| formula | symmetry | theory | ρ(300 K) for 8 nm × 8 nm wire [μΩ·cm] |
|---|---|---|---|
| Mg₁₆InAl₁₂ | #217 | DFT-PBEsol | 43.2 |
| Ti₃Al₃C | #227 | DFT-PBEsol | 147.7 |
| Ba₂PtIn₃ | #8 | DFT-PBEsol | 74.5 |
| Zr₄NiZn | #97 | DFT-PBEsol | 96.7 |
| Tb2Ni3Si5 | Ibam | DFT-PBEsol | 38.4 |
| Sc₃Pt₂In₃ | #189 | DFT-PBEsol | 17.9 |
| Ti₂CuSi₄ | #63 | DFT-PBEsol | 43.6 |
| NdSb | Fm-3m | DFT-PBEsol | 60.9 |
| ScZr₄N₅ | #87 | DFT-PBEsol | 16.9 |
| TiSn2 | Fddd | DFT-PBEsol | 54.7 |
| YHf₂N₃ | #164 | DFT-PBEsol | 24.9 |
| C49 HfSi2 | Cmcm | DFT-PBEsol | 30.3 |
| ordered Hf₀.₂₅Zr₀.₇₅N | #166 | DFT-PBEsol | 20.5 |
| MoSi2-type Ti₂Zn | - | DFT-PBEsol | 56.0 |
| KCu₄Se₃ | #123 | DFT-PBEsol | 83.1 |
| Nb3SiC | Cmcm | DFT-PBEsol | 29.4 |
| Hf₃ZrN | #8 | DFT-PBEsol | 104.5 |
| Lu₆Te₂S | #14 | DFT-PBEsol | 230.3 |
| Sc₂WC₂ | #12 | DFT-PBEsol | 44.1 |
| LiPd | #187 | DFT-PBEsol | 7.8 |
| CrB-type NbB | - | DFT-PBEsol | 22.7 |
| Ta₂Nb₂C₃ | #12 | DFT-PBEsol | 32.6 |
| Zr2Si | I4/mcm | DFT-PBEsol | 19.0 |
| LiHf₃Te₆ | #164 | DFT-PBEsol | 71.7 |
| Ti3Ru4Si | P4/mmm | DFT-PBEsol | 46.9 |
| FeAl₃Si₂ | #60 | DFT-PBEsol | 41.8 |
| Pd₃P | #62 | DFT-PBEsol | 52.2 |
| Ni2N | P4/mmm | DFT-PBEsol | 36.7 |
| D019 YAl₃ | #194 | DFT-PBEsol | 19.2 |
| La₃Ni₄Ge₄ | #71 | DFT-PBEsol | 85.0 |
| ScNi₂Si₃ | #139 | DFT-PBEsol | 29.6 |
| BaNiGe | #62 | DFT-PBEsol | 100.0 |